1. ordered AlSb0.5As0.5 (Cmmm), SL with (m, n) = (1, 1): HSE06 mean interatomic distance between antimony and its 4 nearest neighbouring atoms 2.657 angstrom